orthorhombic Au2SiS3 [#36] | SCAN+rVV10 | enthalpy of formation: -0.4 eV atom⁻¹
tetragonal Ca3AsClBr2 [#123] | SevenNet-0 (machine-learned potential) | atomic volume: 29 Å³/atom